Simulation summary

According to MACE-MPA-0 (machine-learned potential), Sc2HfPd (space group P4/mmm) (remark: without LO-TO splitting) has an ω_max(Γ) of 200 cm^-1.